Calculated properties

* CoPtSi2 (P21/m): DFT-PBE formation energy -0.6 eV per atom
* O5Ta2 (Pbam): DFT-r2SCAN (remark: doubtful: it includes the strain energy of another functional's geometry) formation energy -3.0 eV per atom [experiment: O5Ta2 (phase not stated): formation enthalpy -2062 kJ/mol]
* rock salt CTi (Fm-3m): DFT-r2SCAN formation energy -1.0 eV per atom [experiment: formation enthalpy -184.1 kJ/mol (298.15 K, oxygen bomb calorimetry)]
* CrVO4 (Imma): rSCAN (remark: doubtful: it includes the strain energy of another functional's geometry) formation energy -2.4 eV per atom
* CdGeNa2O4 (Pmm2): revPBE formation energy -1.2 eV per atom
* Fe3In2 (R-3m): DFT-PBE (remark: doubtful: it includes the strain energy of another functional's geometry) formation energy 0.1 eV per atom
* B5InN6 (P3m1): r2SCAN+D3(BJ) formation energy -0.6 eV per atom
* HgPbSe2 (R-3m): DFT-PBEsol formation energy -0.3 eV per atom
* ordered CuBr0.75Cl0.25 (Pm-3m): DFT-r2SCAN formation energy -0.3 eV per atom
* TaWMo2Se8 (Pmm2): DFT-r2SCAN (remark: doubtful: it includes the strain energy of another functional's geometry) formation energy -0.7 eV per atom
* WC-type NbN (P-6m2): DFT-PBE formation energy -1.2 eV per atom [experiment: NbN (phase not stated): formation enthalpy -237.42 kJ/mol (298 K)]
* S4SnTi (Imma): PET-MAD-S 1.6 (machine-learned potential) formation energy -1.0 eV per atom